{"formula": "Ho2AlSi2 (011)", "sg": "Immm", "case": "HoSi termination above Al", "xc": "r²SCAN", "surface energy [J m-2]": 1.29}
{"formula": "Pb(OH)I", "sg": "Pnma", "case": "Pb vacancy", "xc": "r2SCAN with HSE06 band edges", "unpaired electron count at charge -1": 1, "unpaired electron count at charge -2": 0.00}
{"formula": "Hg0.867Ge0.133Te", "sg": "F-43m", "case": "configurationally random alloy", "xc": "r2SCAN+rVV10", "remark": "The cell didn't keep the structure that is given, since its atoms lie 0.42 Å (rms) from their sites and it was strained by 5%, so its values are those of a distorted form", "formation energy per atom [eV per atom]": -0.10}
{"formula": "cubic Sc2O3", "case": "Sc vacancy", "xc": "PBE0", "E(0/3-) - E_VBM [eV]": 2.15}
{"formula": "Sr2YAlTe5", "sg": "Cmc2_1", "case": "Al vacancy", "xc": "r2SCAN+rVV10 with HSE06 band edges", "ZPL (h⁺ capture at q = 0) [eV]": 0.89, "dFC (hole capture, initial charge state 0) [eV]": 0.69}
{"formula": "Ca4Ta2O9", "sg": "P2_1/c", "case": "Ta vacancy, Wyckoff site 4e at 0.17, 0.51, 0.34, growth conditions giving the lowest defect formation energy", "xc": "r2SCAN with HSE06 band edges", "ΔEf(q = +3) with the Fermi energy at the VBM [eV]": 2.58, "ΔEf(q = +2) with the Fermi energy at the VBM [eV]": 3.30, "ΔEf(q = 0) with the Fermi energy at the VBM [eV]": 5.94, "ΔEf(q = -1) with the Fermi energy at the VBM [eV]": 7.54, "ΔEf(q = -2) with the Fermi energy at the VBM [eV]": 10.38, "ΔEf(q = -3) with the Fermi energy at the VBM [eV]": 12.58}
{"formula": "MgCdSn2P4 (001)", "sg": "I-4", "case": "half a layer of CdSn termination above 2 P, from the bulk band edges", "xc": "r2SCAN+rVV10", "E_vac − E_CBM [eV]": 3.34}
{"formula": "Sc5In2Te2", "sg": "Cmce", "case": "(110) surface, ending in Sc over In", "xc": "r²SCAN", "vacuum work function [eV]": 3.60}
{"formula": "SrAg4Sb2", "sg": "R-3m", "case": "(10-14) surface, ending in Ag over Ag and SrSb2", "xc": "r²SCAN", "surface energy [J m-2]": 0.56}
{"formula": "MgGe2O5", "sg": "P-1", "case": "antisite Ge on the Mg sublattice", "xc": "DD-RSH-CAM", "remark": "further charges may be stable", "E(2+/0) - E_VBM [eV]": 4.40, "E_CBM - E(2+/0) [eV]": 2.01}
{"formula": "Mg4VO5", "sg": "I4/m", "case": "(001) surface, ending in Mg4VO5 over Mg4VO5", "xc": "r2SCAN+U", "outward relaxation of surface Mg atoms relative to the slab center [Å]": -0.04, "outward relaxation of surface V atoms relative to the slab center [Å]": 0.02, "outward relaxation of surface O atoms relative to the slab center [Å]": 0.01}
{"formula": "CdAlAsSe", "sg": "R3m", "case": "Li substitutional on Cd", "xc": "r2SCAN+rVV10 with HSE06 band edges", "remark": "further charges may be stable", "photoluminescence linewidth at 300 K for recombination of a conduction-band electron with the defect in charge state 0 [eV]": 0.42}
{"formula": "CaNiCoF6 (100)", "sg": "P4_2nm", "case": "2 F termination above F", "xc": "r2SCAN+U", "energy of filled surface states above the top of the valence band [eV]": 0.26, "azimuthally averaged tensile surface stress [N/m]": 0.4}
{"formula": "Ni2MnBr6", "sg": "C2/m", "xc": "r2SCAN+U+rVV10", "average volume per atom [Å³ per atom]": 24.8}
{"formula": "Cd3Se2S", "sg": "Cc", "case": "interstitial Se", "xc": "r2SCAN+rVV10 with HSE06 band edges", "E(2+/+) - E_VBM [eV]": 0.09, "E_CBM - E(2+/+) [eV]": 1.60, "E(+/0) - E_VBM [eV]": 0.46, "E_CBM - E(+/0) [eV]": 1.23}
{"formula": "CoC8O4F4·4H2O (1-10)", "sg": "P-1", "case": "H termination above OH, half a layer of O, H and F, from the bulk band edges", "xc": "r2SCAN+U+rVV10", "valence band maximum below the vacuum level [eV]": 6.44}
{"formula": "Ca5MnO6", "sg": "C2/m", "case": "(201) surface, ending in half a plane of Mn over O, from the bulk band edges", "xc": "HSE06", "E_vac − E_CBM [eV]": -0.21}
{"formula": "Y3Ag2Al7", "sg": "R-3m", "case": "neutral Y vacancy, site 6c at 0 0 0.14, Y-rich", "xc": "r²SCAN", "formation energy before relaxation [eV]": 3.22, "change in total magnetic moment [μ_B]": 0.0}
{"formula": "BaY2S4", "sg": "Pnma", "case": "Ba and Y on each other's sites, charge: 0", "xc": "r2SCAN+rVV10", "total energy change on exchanging the positions of two nearby atoms [eV]": 2.20}
{"formula": "zinc-blende AlAs", "sg": "F-43m", "case": "Si substitutional on Al adjacent to an Al vacancy", "xc": "HSE06", "remark": "Si_Al–v_Al can rearrange into a lower defect; another spin is within 0.1 eV", "total spin moment for q = +1 [μ_B]": 1, "total spin moment for q = 0 [μ_B]": 2}
{"formula": "MgZr2C (0001)", "sg": "P6_3/mmc", "case": "Zr termination above C", "xc": "r²SCAN", "vacuum work function [eV]": 3.68}
{"formula": "K2LiAlP2", "sg": "Ibam", "case": "Li vacancy", "xc": "r2SCAN with HSE06 band edges", "remark": "further charges may be stable", "unpaired electron count at charge 0": 1, "unpaired electron count at charge -1": 0.00}
{"formula": "zinc-blende InAs", "sg": "F-43m", "case": "Sb substitutional on As, in the growth regime where the defect forms most readily", "xc": "r2SCAN+rVV10 with HSE06 band edges", "ΔEf(q = 0) with the Fermi energy at the VBM [eV]": 0.18}
{"formula": "Cu2MgSiTeSe3", "sg": "Cm", "case": "N substitutional on Se, site at 0.89 0 0.74, multiplicity 2, Wyckoff letter a", "xc": "r2SCAN with HSE06 band edges", "remark": "further charges may be stable", "E(0/-) - E_VBM [eV]": 0.51, "E_CBM - E(0/-) [eV]": 1.26}
{"formula": "cuprite Cu2O", "case": "interstitial Ni diffusion, q=+1, unpaired electrons: 1", "xc": "r²SCAN", "remark": "this method missed its lab check", "three-dimensional diffusion barrier [eV]": 0.57}
{"formula": "Mn2Co3Al", "sg": "Cmmm", "case": "neutral Al vacancy, Al-rich limit", "xc": "r²SCAN", "remark": "ends as Co on Al's site beside a vacancy of Co", "formation energy before relaxation [eV]": 4.86, "change in total magnetic moment [μ_B]": 7}
{"formula": "GdCBr", "sg": "C2/m", "xc": "r2SCAN+rVV10", "monolayer thickness between outermost atomic centers [Å]": 6.72, "monolayer strain on release from the crystal [%]": 0.0, "bulk interlayer spacing [Å]": 9.86, "shortest distance between atoms in adjacent layers [Å]": 3.86}
{"formula": "YWB4 (100)", "sg": "Pbam", "case": "B (out of YWB) termination above B, YW (out of YWB), B, B, B, B, YWB, B, B, YWB and B, from the bulk band edges", "xc": "HSE06", "valence band maximum below the vacuum level [eV]": 4.54}
{"formula": "2H-MoSeS", "sg": "P6_3mc", "case": "H interstitial", "xc": "r2SCAN+rVV10 with HSE06 band edges", "ZPL (h⁺ capture at q = 0) [eV]": 0.95, "dFC (hole capture, initial charge state 0) [eV]": 0.11, "avg. phonon energy (h⁺ capture at q = 0) [meV]": 32, "lower-bound estimate of the Huang–Rhys parameter S for hole trapping in charge state 0": 3.6, "classical hole capture barrier (q = 0) [eV]": 1.53, "emission maximum assuming radiative hole capture by a center of charge 0 [eV]": 0.84}
{"formula": "CrFe6Ge (101)", "sg": "P4/mmm", "case": "half a layer of CrGe termination above 2 Fe", "xc": "r²SCAN", "outward relaxation of surface Ge atoms relative to the slab center [Å]": -0.13, "outward relaxation of surface Cr atoms relative to the slab center [Å]": -0.01}
{"formula": "MgSn2F6", "sg": "P21/c", "case": "(001) surface, ending in Sn over F", "xc": "r²SCAN", "outward relaxation of surface Sn atoms relative to the slab center [Å]": -0.48}
{"formula": "BaGeF6", "sg": "R-3m", "case": "K on Ba's site, in the growth that favours it most", "xc": "r2SCAN with HSE06 band edges", "remark": "further charges may be stable", "defect formation enthalpy with the Fermi energy at midgap [eV]": -1.28}